DFT results

Formula, Space group, System, Method, Remark, Result
Al2 La3 O7, "I4/mmm, #139", "Pb-on-Al substitution (PbAl), 1/8 substitution", optB88-vdW, doubtful: it includes the strain energy of another functional's geometry, substitution energy 7.64 eV
Ga3 Rh1 Si2 Y3, "P31m, #157", "neutral Ga antisite on the Y site (GaY), 27-atom simulation cell, with respect to the elemental phases", vdW-DF3-opt1, doubtful: it includes the strain energy of another functional's geometry, energy of formation 2.47 eV
Mg6 O1 S1 Si2, "C2/m, #12", -, DFT-PBEsol, -, heat of formation -0.73 eV/atom
Ag1 Cu8 Se6, "R-3, #148", "I-on-Se substitution (ISe), 1/12 substitution", DFT (r2SCAN), "doubtful: the cells may differ in a second way, such as a distortion that only some of them made, so their differences needn't come from the stated change", unit-cell parameter a 6.838 Å; c 21.16 Å; mean dopant-site bond length (CN = 6) 2.955 Å; change in cell volume per atom 3.796 %
(001) Sb1 Sc2 Se1 surface, "Pnma, #62", film 6.7 angstroms in thickness, DFT (r2SCAN), -, E_vac − EF 2.14 eV
elpasolite K2NaCrF6, -, -, HISS, -, largest local magnetic moment (spin contribution) 2.583 Bohr magnetons
(110) Co1 Fe1 Ga1 Si1 surface, "F-43m, #216", film 3.9 angstroms in thickness, hybrid DFT (HSE06), -, magnetization M 1.00 μB per atom
Au1 Nb2 Ta3, "Cmmm, #65", -, DFT (LDA), -, electronic density of states near the Fermi level (within about 0.4 eV) 0.879 states/eV per atom
linzhiite (FeSi2), -, "Be-on-Fe substitution (BeFe), 1/8 substitution", hybrid DFT (HSE06), -, substitution energy 1.74 eV
Cl4 Mo1, "C2/m, #12", -, r²SCAN+rVV10, -, cell volume per atom 22.9 Å^3/atom
Al13 Co4, "Pnnm, #58", "Si-on-Al substitution (SiAl) (site 8 of 15), 1/78 substitution", DFT (LDA), -, electronic density of states near the Fermi level (within about 0.4 eV) 0.324 states/eV per atom
Y2Sc5InN8, R3m, "P substituting for N (site 3 of 8), 1 in 24", r²SCAN+D3(BJ), -, theoretical max. energy gap near EF 0.276 eV; theoretical E_LUMO − E_HOMO 0.276 eV
Y2Cu2O5, C2/m, "(100) surface, 22.9 Å film", DFT (r2SCAN), -, E_vac − EF 4.87 eV
LaCu2Sb2, Cmme, "Pb substituting for Sb (4-fold site), 1 in 12", PET-OMat-S (machine-learned potential), -, substitution energy 0.30 eV
Ge3 Mo1 Si3 W2, "Fmm2, #42", "Ga-on-Si substitution (GaSi) (next to 1 Ge, 4 Mo, 4 Si and 1 W), 1/12 substitution", DFT-PBEsol, doubtful: it relaxed to a cell whose proportions differ from the given one's by over 8%, electronic density of states near the Fermi level (within about 0.4 eV) 0.227 states/eV per atom
Fe1 O1 Pd1 Te1, "P4/nmm, #129", -, HISS, -, magnetization M 1.08 μB per atom